First-principles data

Q: What does ωB97M-V//ωB97X-D3(BJ) give for the gas-phase dissociative ionization e⁻ + W(O)Me → WMe + O⁺ + 2 e⁻ (remark: not checked against measurements)?
A: The thermochemical threshold energy at 0 K is 21.06 eV.

Task: estimate the HISS result for a regular Zn-O bond near the interface of amorphous HfO2 on amorphous InGaZn4O7 (0.2 Å into the amorphous HfO2 from interface 1, total charge 0, reaction: among the atoms of Zn-O + H2O, a step that breaks O-Hf and O-H and forms Ga-O, Zn-O, Zn-O, O-Hf and O-H) (remark: one path at one site in one model; an end point may not be fully relaxed; not checked against measurements).
Answer: energy of the initial state relative to the neutral site alone and H2O in the gas -0.08 eV

Task: estimate the HSE06 on r2SCAN geometries result for an O atom (bonded to 2 In and 1 Zn; 2.87 Å from the defect) at an O vacancy holding one H (charge +1; as H on metal; the missing O was bonded to 2 In and 1 Zn; nearest metals In at 2.1 Å, In at 2.1 Å, Zn at 2.7 Å, Zn at 3.6 Å and Zn at 3.6 Å) in a-InGaZnO₄ at a low density of 5.53 g/cm³ (remark: such values missed their lab check; a learned potential made the glass).
Answer: quadrupole coupling C_Q of ¹⁷O 4.39 MHz

Q: What does DD-RSH-CAM give for a molybdenum-on-boron substitution in hexagonal BN (remark: less sure for a partly filled d or f shell)?
A: The transition level above valence band (-1/-2) is 6.07 eV and the transition level below conduction band (-1/-2) is 0.66 eV.

Q: What does r2SCAN ΔSCF on r2SCAN+rVV10 geometries give for a C atom (in CH3O3S; bonded to 3 H and S) of the adsorbed product of the step OH* + MeSO3H → O3SMe* + H2O on hydroxylated monoclinic ZrO2(-111), with 4.5 bridging OH per nm² (coverage 0.75 per nm²) (remark: not checked against measurements; the product may have lower forms)?
A: The core-level C 1s binding-energy shift (relative to C bonded to 3 H and S in gaseous MeSO3H) is -1.04 eV, the initial-state part of the C 1s shift (relative to C bonded to 3 H and S in gaseous MeSO3H) is 0.06 eV and the final-state (screening) part of the C 1s shift (relative to C bonded to 3 H and S in gaseous MeSO3H) is -1.10 eV.

Q: What does optB88-vdW//rev-vdW-DF2 give for the reaction (CH3)3CNH2* + O* → CH3C(CH2)(CH3)NH2* + OH* on Ru(0001) (remark: the same calculation in rev-vdW-DF2 missed its lab check)?
A: The activation barrier from the separately adsorbed reactants is 1.57 eV.

Task: estimate the r2SCAN+rVV10//rev-vdW-DF2 result for the reaction Ni(iPr-amd)2* → Ni(CH3CH(CH2)NC(CH3)NCH(CH3)CH3)(iPr-amd)* + H* on Al/Ni-terminated NiAl(110) precovered with 21.9 Ni per nm² (1.64 nm² cell, iPr-amd: N,N'-diisopropylacetamidinate) (remark: the same calculation in rev-vdW-DF2 missed its lab check on clean surfaces' barriers; the barrier may be far too high, as the path may not begin at the reactant's lowest pose; may include the slab's own magnetism; the clean surface was searched harder than the layer; it binds differently on the clean surface).
Answer: energy of the transition state less that on the clean surface, both relative to the gas -1.69 eV

Task: estimate the ωB97X-D3(BJ) result for gaseous Ir(EtCp)2⁻ (singlet, anion of: bis(ethylcyclopentadienyl)iridium).
Answer: Hirshfeld charge on the Ir atom 0.10 e, least positive Hirshfeld charge on one ethylcyclopentadienyl ligand -0.67 e and most positive Hirshfeld charge on one ethylcyclopentadienyl ligand -0.44 e

Task: estimate the r²SCAN result for cubic W (space group Im3̄m) (shear plane (112), shear direction [1̄1̄1], constant isotropic confining pressure 4 GPa, all other stresses relaxed, stress and strain zeroed after pressurization).
Answer: true shear stress (at 1.4% shear strain) 2.47 GPa, true shear stress (at 3.5% shear strain) 6.01 GPa, true shear stress (at 7% shear strain) 11.4 GPa, true shear stress (at 10.5% shear strain) 15.6 GPa, true shear stress (at 14% shear strain) 18.6 GPa and true shear stress (at 17.5% shear strain) 19.6 GPa

Q: What does LAK on r2SCAN geometries give for a Zn atom (bonded to 4 O; 3.72 Å from the defect) at an O vacancy holding one H (charge +1; as H on metal; the missing O was bonded to 2 In and 2 Zn; nearest metals Zn at 1.8 Å, In at 2.2 Å, In at 2.4 Å, Zn at 2.6 Å and Zn at 3.0 Å) in indium zinc oxide (amorphous, 1 In per 3 Zn) (remark: such values missed their lab check; a learned potential made the glass)?
A: The quadrupole coupling C_Q of ⁶⁷Zn is -25.9 MHz.

Task: estimate the r2SCAN+rVV10 on rescaled r2SCAN geometries result for one carbon atom captured by a single vacancy in cubic Cu (space group Fm3̄m) (C coordinated by 5 Cu) (remark: not checked against measurements).
Answer: binding energy of interstitial C to the vacancy (positive if they attract, without zero-point energy) 0.21 eV and binding energy of interstitial C to the vacancy (positive if they attract, with zero-point energy from r2SCAN) 0.24 eV

Task: estimate the harmonic transition-state theory on optB88-vdW//rev-vdW-DF2 result for the elementary step CNC(CH₃)NC* → CNC(CH₂)NC* + H* on O-covered Rh(111) with 9.9 preadsorbed O atoms per nm² (surface cell area 1.01 nm²) (remark: the same calculation in rev-vdW-DF2 missed its lab check on clean surfaces' barriers; the layer rearranges into a higher form than its reference, and a lower one may exist; the search may have missed a lower arrangement of the layer).
Answer: log10 of the forward rate constant in s⁻¹ (200 °C) -10.8, log10 of the forward rate constant in s⁻¹ (300 °C) -6.8, log10 of the forward rate constant in s⁻¹ (400 °C) -4.0 and log10 of the backward rate constant in s⁻¹ (300 °C, per site at unit coverages) 2.3